First-principles data

hexagonal Ge2Sb2Te5 | r²SCAN+rVV10 | plasma frequency ωp along b: 0.78 eV | ωp,c: 0.36 eV | free-carrier plasma frequency along the direction where it is highest: 0.78 eV